| formula | space group | system | method | result |
|---|---|---|---|---|
| intermetallic CoAg2Cu | #25 | P = 3 GPa | GGA-PBEsol | near-Fermi-level density of states (DOS, window half-width ≈ 0.2 eV) 0.933 states/eV per atom; spin polarization near the Fermi level -67.09 %; largest local spin magnetic moment μ_spin 1.596 Bohr magnetons |
| Pb2Si3C3Sn2 | #156 | - | LDA | near-Fermi-level density of states (DOS, window half-width ≈ 0.2 eV) 0.327 states/eV per atom |